Computed values

According to ωB97X-D3(BJ), gaseous IrHF2⁻ (doublet, anion of: difluorohydridoiridium) has an internuclear separation R(Ir–H) of 1.535 Å, a center-to-ligand Ir-F separation of 1.960 Å, a F–Ir–F valence angle of 172 degrees and a θ_F-Ir-H of 94 degrees. At the ωB97X-D3(BJ) level, the gas-phase ligand exchange Ir(MeCp)(chd) + AlH3 → IrH(chd) + AlH2(MeCp) (chd: 1,3-cyclohexadiene) shows a newly formed Ir–H bond distance in product 1 of 1.66 Å, a Mayer bond order (MBO) of the newly formed Ir–H bond in the first product of 0.94, a first product's Hirshfeld charge on iridium of 0.11 e, a d(Al–C) of the new bond in the second product of 2.22 Å, a second-product Mayer bond order for the newly created Al–C bond of 1.86 and a Hirshfeld (stockholder) charge on the second product's Al atom of 0.39 e. According to ωB97X-D3(BJ), the vapor-phase ligand metathesis of Ir(CH2CHCH2)(CO)3 with AlH3 giving IrH(CO)3 and AlH2(CH2CHCH2) has a newly formed Ir–H bond distance in product 1 of 1.65 Å, a Mayer bond order (MBO) of the newly formed Ir–H bond in the first product of 0.78, a first product's Hirshfeld charge on iridium of -0.10 e, a d(Al–C) of the new bond in the second product of 2.01 Å, a second-product Mayer bond order for the newly created Al–C bond of 1.56 and a Hirshfeld (stockholder) charge on the second product's Al atom of 0.39 e. At the ωB97X-D3(BJ) level, the gas-phase ligand exchange Ir(acac)(CO)2 + AlH3 → IrH(CO)2 + AlH2(acac) (acac: acetylacetonate) shows a newly formed Ir–H bond distance in product 1 of 1.54 Å, a Mayer bond order (MBO) of the newly formed Ir–H bond in the first product of 0.97, a first product's Hirshfeld charge on iridium of -0.01 e, a d(Al–O) of the new bond in the second product of 1.84 Å, a second-product Mayer bond order for the newly created Al–O bond of 1.38 and a Hirshfeld (stockholder) charge on the second product's Al atom of 0.41 e. According to ωB97X-D3(BJ), gaseous IrH(CO)2 (name: dicarbonylhydridoiridium) has an internuclear separation R(Ir–H) of 1.535 Å, a center-to-ligand Ir-C separation of 1.905 Å, a C–Ir–C valence angle of 154 degrees and a θ_C-Ir-H of 85 degrees. According to ωB97X-D3(BJ), gaseous IrHCl3 (name: trichlorohydridoiridium) has an internuclear separation R(Ir–H) of 1.516 Å, a center-to-ligand d_min(Ir–Cl) of 2.174 Å, a maximum centre-to-ligand Ir–Cl distance of 2.222 Å, a narrowest Cl–Ir–Cl angle of 106 degrees, a largest angle subtended at Ir by two Cl atoms of 147 degrees and a θ_Cl-Ir-H of 94 degrees.